{"compound": "RhMnCa2O6", "space_group": "P2_1/m", "method": "r²SCAN+U", "rms vibrational amplitude of calcium along a single axis at T = 0 K [Å]": 0.047, "rms vibrational amplitude of manganese along a single axis at T = 0 K [Å]": 0.035, "rms vibrational amplitude of rhodium along a single axis at T = 0 K [Å]": 0.029, "rms vibrational amplitude of oxygen along a single axis at T = 0 K [Å]": 0.056}
{"compound": "GaV3C2", "space_group": "P6_3/mmc", "method": "DFT-r2SCAN", "rms vibrational amplitude of vanadium along a single axis at T = 0 K [Å]": 0.036, "rms vibrational amplitude of gallium along a single axis at T = 0 K [Å]": 0.041, "rms vibrational amplitude of carbon along a single axis at T = 0 K [Å]": 0.049}
{"compound": "wurtzite-derived Mg2SbN3", "method": "DFT-r2SCAN", "rms vibrational amplitude of magnesium along a single axis at T = 0 K [Å]": 0.050, "rms vibrational amplitude of antimony along a single axis at T = 0 K [Å]": 0.031, "rms vibrational amplitude of nitrogen along a single axis at T = 0 K [Å]": 0.053}
{"compound": "V2FeAg3O8", "space_group": "C2/c", "method": "r²SCAN+U", "rms vibrational amplitude of silver along a single axis at T = 0 K [Å]": 0.052, "rms vibrational amplitude of iron along a single axis at T = 0 K [Å]": 0.042, "rms vibrational amplitude of vanadium along a single axis at T = 0 K [Å]": 0.040, "rms vibrational amplitude of oxygen along a single axis at T = 0 K [Å]": 0.063}
{"compound": "silicon oxide phosphate", "space_group": "R-3", "method": "DFT-r2SCAN", "rms vibrational amplitude of silicon along a single axis at T = 0 K [Å]": 0.040, "rms vibrational amplitude of phosphorus along a single axis at T = 0 K [Å]": 0.037, "rms vibrational amplitude of oxygen along a single axis at T = 0 K [Å]": 0.054}
{"compound": "NiGaCr4S8", "space_group": "F-43m", "method": "DFT-r2SCAN", "rms vibrational amplitude of nickel along a single axis at T = 0 K [Å]": 0.045, "rms vibrational amplitude of gallium along a single axis at T = 0 K [Å]": 0.040, "rms vibrational amplitude of chromium along a single axis at T = 0 K [Å]": 0.041, "rms vibrational amplitude of sulfur along a single axis at T = 0 K [Å]": 0.047}
{"compound": "Ni2Sc3Si3", "space_group": "Cmcm", "method": "DFT-r2SCAN", "rms vibrational amplitude of scandium along a single axis at T = 0 K [Å]": 0.044, "rms vibrational amplitude of nickel along a single axis at T = 0 K [Å]": 0.043, "rms vibrational amplitude of silicon along a single axis at T = 0 K [Å]": 0.048}
{"compound": "monoclinic europium sesquioxide", "method": "DFT-r2SCAN", "rms vibrational amplitude of europium along a single axis at T = 0 K [Å]": 0.033, "rms vibrational amplitude of oxygen along a single axis at T = 0 K [Å]": 0.061}
{"compound": "BiYTe3", "space_group": "P2_1/m", "method": "r²SCAN+rVV10", "rms vibrational amplitude of yttrium along a single axis at T = 0 K [Å]": 0.044, "rms vibrational amplitude of bismuth along a single axis at T = 0 K [Å]": 0.040, "rms vibrational amplitude of tellurium along a single axis at T = 0 K [Å]": 0.042}
{"compound": "lutetium dititanate", "space_group": "C2/m", "method": "DFT-r2SCAN", "rms vibrational amplitude of lutetium along a single axis at T = 0 K [Å]": 0.030, "rms vibrational amplitude of titanium along a single axis at T = 0 K [Å]": 0.039, "rms vibrational amplitude of oxygen along a single axis at T = 0 K [Å]": 0.060}
{"compound": "CdAg2P2S6", "space_group": "C2/c", "method": "r²SCAN+rVV10", "rms vibrational amplitude of silver along a single axis at T = 0 K [Å]": 0.056, "rms vibrational amplitude of cadmium along a single axis at T = 0 K [Å]": 0.047, "rms vibrational amplitude of phosphorus along a single axis at T = 0 K [Å]": 0.047, "rms vibrational amplitude of sulfur along a single axis at T = 0 K [Å]": 0.055}
{"compound": "ScNdGe", "space_group": "I4/mmm", "method": "DFT-r2SCAN", "rms vibrational amplitude of neodymium along a single axis at T = 0 K [Å]": 0.036, "rms vibrational amplitude of scandium along a single axis at T = 0 K [Å]": 0.050, "rms vibrational amplitude of germanium along a single axis at T = 0 K [Å]": 0.042}
{"compound": "K2TiO3", "space_group": "Cmcm", "method": "DFT-r2SCAN", "rms vibrational amplitude of potassium along a single axis at T = 0 K [Å]": 0.061, "rms vibrational amplitude of titanium along a single axis at T = 0 K [Å]": 0.041, "rms vibrational amplitude of oxygen along a single axis at T = 0 K [Å]": 0.066}
{"compound": "Ta4PbO11", "space_group": "R32", "method": "DFT-r2SCAN", "rms vibrational amplitude of lead along a single axis at T = 0 K [Å]": 0.037, "rms vibrational amplitude of tantalum along a single axis at T = 0 K [Å]": 0.028, "rms vibrational amplitude of oxygen along a single axis at T = 0 K [Å]": 0.055}
{"compound": "BiGaPd2Zr2", "space_group": "I-42d", "method": "DFT-r2SCAN", "rms vibrational amplitude of zirconium along a single axis at T = 0 K [Å]": 0.036, "rms vibrational amplitude of palladium along a single axis at T = 0 K [Å]": 0.035, "rms vibrational amplitude of gallium along a single axis at T = 0 K [Å]": 0.042, "rms vibrational amplitude of bismuth along a single axis at T = 0 K [Å]": 0.030}
{"compound": "CaC6", "space_group": "R-3m", "method": "DFT-r2SCAN", "rms vibrational amplitude of calcium along a single axis at T = 0 K [Å]": 0.058, "rms vibrational amplitude of carbon along a single axis at T = 0 K [Å]": 0.050}